Calculations on CoLi<sub>2</sub>Sn<sub>2</sub> (I4<sub>1</sub>/amd, tetragonal) with DFT-PBE yield a largest spin moment on one atom of 0.000 μB. With DFT-PBEsol, we obtain for AlAs<sub>3</sub>In<sub>2</sub> (I-4m2, tetragonal) (-3% uniaxial strain along [110]) a volume of 26.1 Å³/atom. Calculations on Ge<sub>3</sub>Ni<sub>2</sub>Pt<sub>4</sub> (Amm2, orthorhombic) (+0.5% uniaxial strain along [001]) with DFT-PBEsol yield a lattice constant a of 3.242 Å, a lattice constant b of 11.74 Å, a lattice constant c of 6.753 Å, a density of 14.41 g/cm³, a mean distance to the nearest neighbour of 2.450 Å and a shortest distance from Ge to its first shell of neighbours of 2.374 Å. Calculations on GeMgSb<sub>2</sub> (R3m, rhombohedral) with DFT-PBEsol yield a density of 4.480 g/cm³, a mean distance to the nearest neighbour of 2.663 Å, a lattice constant a of 4.452 Å, a lattice constant c of 22.05 Å and a mean distance from the Ge site to its 4 nearest neighbours of 2.728 Å.